Calculated properties

Q: What does DFT-PBE give for WMo (Cmme, orthorhombic) (-0.75% biaxial strain in the (001) plane)?
A: The volume per atom is 15.9 Å3/atom.

Q: What does DFT (LDA) give for aluminum orthoniobate (P4̄m2, tetragonal)?
A: The volume per atom is 9.5 Å3/atom.

Task: estimate the DFT-PBE result for CsCl-type CaTl (Pm-3m).
Answer: length of lattice vector a 3.904 Å, ρ_calc 6.820 g/cm³, average nearest-neighbor distance ⟨dNN⟩ 3.381 Å, smallest first-neighbour distance of calcium 3.381 Å and distance from calcium to the furthest atom in its first coordination sphere 3.381 Å
Experiment gives CaTl (Pm-3m) a = 3.855 Å (CsCl type).

Task: estimate the PET-MAD-S 1.6 (machine-learned potential) result for TlIn3PAs3 (Amm2).
Answer: shear modulus (VRH average) 24.33 GPa, polycrystalline Young's modulus (Hill) 63.74 GPa, ν (Hill average) 0.310, isotropic aggregate VP 3.866 km/s, transverse acoustic velocity vT in polycrystalline form 2.030 km/s and elastic Debye temperature θD 221.8 K